Simulation summary

| Crystal | Symmetry | System | Method | Remark | Result |
|---|---|---|---|---|---|
| TaN | Fm-3m, #225 | free-standing 0.65 nm diameter [111] nanowire, Ta12N12 per period, 24 atoms in total | RPBE on rescaled r2SCAN geometries | partly reconstructed from the ideal cut; functionals differ widely on its moments | largest atomic moment, m_max 0.00 Bohr magnetons |
| Mo | Im-3m, #229 | cleavage through a sheet of interstitial H in the (100) plane, H coverage 2.52 atoms nm⁻² or 1 per 4 primitive 1×1 cells, no net cell charge, cleavage through a 1.58 Å interlayer gap | r²SCAN | r2SCAN probably overstates the clean faces' magnetism | maximum local magnetic moment at a rigid opening of 2.2 Å 0.56 Bohr magnetons; largest magnetic moment on any atom after complete rigid separation 0.68 Bohr magnetons |
| Re | P6_3/mmc, #194 | free-standing 1.05 nm diameter [10-10] nanowire, 28 atoms per period | RPBE on rescaled r2SCAN geometries | functionals differ widely on its moments | largest atomic moment, m_max 0.00 Bohr magnetons |
| HfN | Fm-3m | free-standing 1.28 nm diameter [110] nanowire, 36 atoms per repeat, as Hf18N18 | RPBE on rescaled r2SCAN geometries | another spin state competes | largest atomic moment, m_max 0.38 Bohr magnetons; lowest signed atom-resolved magnetic moment (positive along the largest moment) -0.37 Bohr magnetons; summed site magnetic moments Σm_i per 36-atom cell 0.35 Bohr magnetons |
| Os2Al3 | I4/mmm, #139 | free-standing 1.27 nm thick (101) film, 21-layer slab, Al-terminated on both sides, outermost Al–Al interlayer spacing 0.59 Å before relaxation | r²SCAN | magnetic here, unlike the bulk, perhaps spuriously; functionals differ widely on its moments | largest atomic moment, m_max 0.37 Bohr magnetons; lowest signed atom-resolved magnetic moment (positive along the largest moment) 0.00 Bohr magnetons; summed site magnetic moments Σm_i per 21-atom cell 0.86 Bohr magnetons |
| NbP | I4_1md, #109 | free-standing 1.09 nm thick (112) film, 10 atomic layers thick, inequivalent surfaces, Nb-terminated top covered by an ordered nitrogen overlayer at 3.4 atoms nm⁻² | r²SCAN | magnetic here, unlike the bulk, perhaps spuriously; functionals differ widely on its moments | largest atomic moment, m_max 0.33 Bohr magnetons; lowest signed atom-resolved magnetic moment (positive along the largest moment) -0.04 Bohr magnetons; summed site magnetic moments Σm_i per 21-atom cell 0.39 Bohr magnetons |